DFT-r2SCAN gives a C interstitial defect in Cu$_4$Si$_4$ThU (space group P4/mmm, no. 123) a C binding energy (one added atom) of -1.44 eV, a change in cell volume induced by one extra carbon atom of 6.9 Å^3 and a M$_{tot}$(host cell + one C atom) − M$_{tot}$(host cell) of 0.18 μ_B.
DFT-r2SCAN predicts that interstitial C in La2Ir2Si (space group C2/c) has a C binding energy (one added atom) of -0.28 eV, a change in cell volume induced by one extra carbon atom of 19.3 Å^3 and a M$_{tot}$(host cell + one C atom) − M$_{tot}$(host cell) of 0.00 μ_B.